[r2SCAN] near-interfacial V_Si center in a HfSiO4-on-Si(001) stack, HfSiO4/Si(001) interface 1 at the upper face of the Si, 3.1 Å deep in Si, site with Si coordination number 4 (remark: one site in one model; one charge is only metastable; includes a wider rearrangement of the stack; the defect moves or rebonds away from this site; the same calculation in HSE06 missed its lab check): defect level (0/-1) above EV of silicon = 1.03 eV
[TASK] near-interfacial Fe_i defect in the SiO2-on-Si(001) structure (model #2), 1.5 Å on the Si side of interface 1, coordinated by 4 O at charge +2 and by 6 Si at charge -2 (remark: one site in one model; one charge is only metastable; includes a wider rearrangement of the stack; the defect moves or rebonds away from this site): defect level (0/-1) above EV of silicon = 1.39 eV